Crystal & Space group & Case & Theory & Result \\
\hline
MgSnO2 & Pmm2 & Sn-site Ge (site 1 of 2), 1 in 6 & DSH & calculated maximum bandgap in the neighbourhood of the Fermi energy 2.554 eV; calculated electronic gap between occupied and empty levels 2.554 eV \\
Pt5Al & Cmmm & - & BEEF-vdW & cell volume per atom 16 Å³ per atom \\
Tl2ZnF4 & I4/mmm & (100) facet, 10.3 Å film & r2SCAN & γ_surf 0.4 J/m^2 \\
Hf2Se3 & P21/m & (010) facet, 7.3 Å film & r²SCAN+D3(BJ) & vacuum work function 4.6 eV \\
Ca3AsP2 & P-62m & As-site Ga, 1 in 6 & SCAN & total magnetic moment per cell 2 Bohr magnetons; largest local spin magnetic moment μ_spin 0.348 Bohr magnetons \\
YHf2Zr3N6 & C2/m & (100) facet, 13.7 Å film & PBEsol & γ_surf 1.7 J/m^2 \\
HfTiS4 & P21 & - & GW (G₀W₀@r²SCAN) & calculated Eg 1.2 eV \\
ZrTa5Nb4 & P4/mmm & (101) surface, 9.7 Å film & PBEsol & vacuum work function 3.8 eV \\